Compound, Symmetry, System, Method, Calculated E_gap [eV]
rhombohedral NaGeCl3, R3c, (0001) in-plane biaxial strain of +2.25%, r2SCAN meta-GGA, 4.36
tetragonal La2NiAg, P4/mmm, -, BEEF-vdW, 0.00
rhombohedral BaCN2, R-3m, -, TM, 2.61
monoclinic TiW2O8, C2/m, -, vdW-DF3-opt2, 2.34
orthorhombic Cs2AuAs, Cmcm, pressurized to 6 GPa, PBEsol+D3+SOC, 0.39
ZrRuAg2, P4/mmm, -, HSE06 hybrid DFT, 0.00
orthorhombic BaMg2S3, Immm, -, HSEsol, 2.81
cubic FrCdCl3, Pm-3m, shear strain of +1.5% between the [110] and [001] directions, HSE06 hybrid DFT, 3.10